| Compound | Space group | Case | Theory | Remark | Result | lab value |
|---|---|---|---|---|---|---|
| Sr4SnAs4 | P-43n | - | r²SCAN+rVV10 | - | formation enthalpy -1.18 eV/atom | - |
| Zr3Ag4 | I4/mmm | - | DFT (r2SCAN) | the magnetic order is undecided | max. atomic moment 0.31 μB; saturation magnetisation μ_0M_s 0.04 T; Fermi-level spin polarization magnitude 14 %; FM stabilisation energy against the most favourable competing order -2 meV per magnetic atom | - |
| Cu8Zn7Mo12O48 | P1 | - | DFT (r2SCAN) | the magnetic order is undecided | max. atomic moment 0.41 μB; saturation magnetisation μ_0M_s 0.02 T; Fermi-level spin polarization magnitude 100 %; FM stabilisation energy against the most favourable competing order 1 meV per magnetic atom | - |
| InWO4 | Cmmm | neutral oxygen-site vacancy | r²SCAN+U | - | ΔM_tot per vacancy 0.00 μB | - |
| paraelectric LiNbO3 | - | - | r²SCAN+rVV10 | - | bulk elastic modulus 164 GPa | LiNbO3 (trigonal, R3c): bulk modulus = 117.38 GPa (single crystal, 298 K, Hill average of single-crystal constants, adiabatic, ultrasonic pulse) |
| rock-salt SnTe | Fm-3m | - | hybrid DFT (HSE06) | - | computed smallest valence-to-conduction band separation at the same k-point 0.17 eV; computed band gap with SOC 0.07 eV | band gap = 0.18 eV (NaCl type, at L), band gap = 0.3 eV (NaCl type) |
| Na2PbNiO4 | P2/m | - | DFT (r2SCAN) | - | computed energy gap 0.96 eV | - |
| PrMg2Ni9 | R-3m | (10-14)-oriented surface | DFT (r2SCAN) | - | surface energy per unit area 1.85 J/m^2 | - |
| TiRu7O16 | Immm | - | DFT (r2SCAN) | - | net magnetization 0.08 μB/atom | - |
| Nb2Pd3Se8 | Pbam | - | G₀W₀@r²SCAN (with r²SCAN's spin-orbit coupling added) | - | computed lowest direct G₀W₀ quasiparticle gap including SOC 0.99 eV; computed direct QP gap minus fundamental QP gap (G_0W_0, SOC included) 0.09 eV | - |
| ordered CdSe0.5S0.5 | P3m1 | - | r²SCAN+D4 | - | density 5.21 g cm⁻³; energy relative to competing phases 8 meV per atom | - |
| CaLaMg | P4/nmm | - | r²SCAN+rVV10 | - | density 3.32 g cm⁻³; energy relative to competing phases 23 meV per atom; cohesive energy 2.81 eV/atom; electronic density of states at the Fermi level N(E_F) 0.79 per eV per atom | - |